First-principles data

We ran v2-sregTM on the (110) AlRuVTa surface (F-43m, no. 216) (8.7 Å film) and found that its work function is 4.68 eV.
When Pd6Ca8Sr (R-3, no. 148) is calculated with PET-OMat-S (machine-learned potential) (remark: without LO-TO splitting), the top optical phonon is 212 cm-1.